crystal & functional & W-Br distance in the transition state (breaking bond) [Å] & magnitude of the transition state's imaginary frequency (rigid slab) [cm-1] & net Bader charge on the adsorbate in the transition state [e] & zero-point correction to the forward barrier [eV] \\
\hline
*WBr₃ → *WBr₂ + *Br on t-WSi₂(112) (tetragonal phase, Si-terminated) & rev-vdW-DF2 & 3.07 & 47 & -1.19 & -0.01 \\